First-principles data

According to HSE, tetragonal Na7O2BrCl2 (I4/mmm, #139) has a calculated minimum direct energy gap of 3.46 eV and a calculated band gap with SOC of 3.44 eV.

According to r²SCAN, monoclinic ScAuBaS3 (P21/m, #11) has a barium 5p occupation number per atom of 6.0, a Ba 5p-band center vs. VBM (occupied states) of -13.27 eV, a gold 5d occupation number per atom of 9.6, an Au 5d-band center vs. VBM (occupied states) of -4.24 eV, a scandium 3d occupation number per atom of 1.6 and a sulfur 3p occupation number per atom of 5.0.

At the r²SCAN level, cubic Y2Ca3Si3O12 (Ia-3d, #230) shows an electron effective mass of 0.70 m_e.

At the r²SCAN level, tetragonal In2CuRh3 (P4/mmm, #123) shows a rhodium 4d occupation number per atom of 8.5, a Rh 4d-band center vs. EF (occupied states) of -2.15 eV, a copper 3d occupation number per atom of 9.7, a Cu 3d-band center vs. EF (occupied states) of -2.24 eV, an indium 5s occupation number per atom of 1.0 and an In 5s-band center vs. EF (occupied states) of -6.64 eV.

At the r²SCAN level, orthorhombic NbAlO4 (Pnc2, #30) shows a mean atomic volume of 10.1 Å³/atom.

According to r²SCAN, monoclinic CeBaK2O4 (P2/m, #10) has an electron effective mass of 35.00 m_e.

According to r²SCAN, monoclinic HoPrNa2S4 (P2/m, #10) has a mean atomic volume of 23.6 Å³/atom.

At the r²SCAN level, Sc12C5S (C2/m) shows an average QTAIM atomic volume of Sc of 17.1 Å^3, an average QTAIM atomic volume of C of 19.8 Å^3 and an average QTAIM atomic volume of S of 24.3 Å^3.

At the r²SCAN level, tetragonal AlGaIr2Co2Hf2 (P-4m2, #115) shows a mean atomic volume of 14.8 Å³/atom.

According to r2SCAN+rVV10, orthorhombic ZrTeS4 (Pmn21, #31) has a mh* along b of 0.26 m_e, an effective mass of holes in the a direction of 1.2 m_e and a hole eff. mass (c direction) of 6.0 m_e.

According to r2SCAN+U shifted to the HSE06 gap, monoclinic NbCoLaCaO6 (Pc, #7) has a photon energy hν at the 1 per micron onset of direct absorption of 4.07 eV, a calculated absorption onset energy minus bandgap of 0.19 eV, a photon energy hν at the 10 per micron onset of direct absorption of 4.40 eV, a linear absorption coefficient (direct transitions, 589 nm) of 0.00 per μm and an ideal solar conversion efficiency of a 0.5 micron thick PV cell without phonon-assisted absorption of 0.0 %.

According to r²SCAN, orthorhombic HfScLiS4 (Imma, #74) has a mean atomic volume of 21.2 Å³/atom.

At the r2SCAN+rVV10 level, orthorhombic K5SbO4Br2 (Amm2, #38) shows a convex hull distance ΔE_hull of 83 meV atom⁻¹, a cohesive energy of the solid of 3.58 eV atom⁻¹, a ρ_calc of 3.15 g/cm³ and a SOC-corrected formation energy of -1.765 eV atom⁻¹.

At the r2SCAN+rVV10 level, monoclinic AgYBaTe3 (C2/m, #12) shows an Ag-site Vzz of -2.60 ×10²¹ V/m², an EFG asymmetry parameter η at the Ag site of 0.94, a Ba-site Vzz of 4.10 ×10²¹ V/m², an EFG asymmetry parameter η at the Ba site of 0.66, a Ba quadrupolar coupling constant CQ (absolute value) of 23.4 MHz and a highest pure quadrupole resonance frequency of barium of 12.5 MHz.

At the r²SCAN level, tetragonal AgPd3Ca2Sb4 (P-4m2, #115) shows a shear elastic modulus of 16.1 GPa, a Young's modulus of 45.2 GPa, a Poisson's ratio ν of 0.41, a ρ_calc of 7.15 g/cm³, a modulus of hydrostatic compression of 78.6 GPa and a universal anisotropy index A^U of 0.21.

According to r²SCAN, Ir-193 Mossbauer data on hexagonal IrCo (P-6m2, #187) has an isomer shift at Ir nuclei with respect to a metallic Ir absorber of 0.63 mm/s.

According to r²SCAN, Nb3WMo4 (P4/mmm) has a K0 of 242 GPa.

According to r²SCAN, orthorhombic InHg2CuS4 (Pmn21, #31) has a mean atoms-in-molecules (AIM) charge on Cu of 0.56 e, a mean atoms-in-molecules (AIM) charge on Hg of 0.58 e, a mean atoms-in-molecules (AIM) charge on In of 1.32 e and a mean atoms-in-molecules (AIM) charge on S of -0.76 e.

At the r²SCAN level, monoclinic HfInCuSe3 (P21/m, #11) shows an average QTAIM atomic volume of Cu of 13.3 Å^3, an average QTAIM atomic volume of In of 28.9 Å^3, an average QTAIM atomic volume of Hf of 13.2 Å^3 and an average QTAIM atomic volume of Se of 30.1 Å^3.

At the r2SCAN+rVV10 level, orthorhombic Bi4Zr3Hf (Pmmn, #59) shows an interband ε2 at 0.5 eV of 14, an interband ε2 at 0.75 eV of 25, an interband ε2 at 1 eV of 18, an interband ε2 at 1.25 eV of 15, an interband ε2 at 1.5 eV of 17 and an interband ε2 at 2 eV of 23.

According to r²SCAN, orthorhombic Mo4Ti2Si5 (Ibam, #72) has a Ti 3d projected DOS at the Fermi level (states/eV per Ti atom) of 1.03, a Mo 4d projected DOS at the Fermi level (states/eV per Mo atom) of 0.80 and a Si 3p projected DOS at the Fermi level (states/eV per Si atom) of 0.092.

According to r²SCAN, BaSr(SeO3)2 (R-3) has a K0 of 49 GPa.

At the r2SCAN+rVV10 level, monoclinic Bi3LaTe6 (P21/m, #11) shows an elastic constant C11 of 65.3 GPa, an elastic constant C12 of 24.2 GPa, an elastic constant C13 of 21.1 GPa, an elastic constant C22 of 64.6 GPa, an elastic constant C23 of 19.1 GPa and an elastic constant C33 of 44.8 GPa.

According to r2SCAN+U, Sr3Fe2O5 (Cmmm) has a mean atoms-in-molecules (AIM) charge on Sr of 1.56 e, a mean atoms-in-molecules (AIM) charge on Fe of 1.23 e and a mean atoms-in-molecules (AIM) charge on O of -1.43 e.